First-principles data

LAK on r²SCAN geometries gives an O atom (bonded to 2 In and 2 Ga; 2.94 Å from the defect) at an O vacancy (charge 0; the missing O was bonded to 2 Ga and 1 Zn; nearest metals Ga at 1.5 Å, Ga at 1.6 Å, Zn at 2.2 Å, Zn at 3.6 Å and Zn at 3.6 Å) in amorphous InGaZnO_x (In/Ga/Zn molar ratio 1/4/1) (remark: such values missed their lab check; a learned potential made the glass) an electric quadrupole coupling constant C_Q of the O-17 nucleus of 4.60 MHz.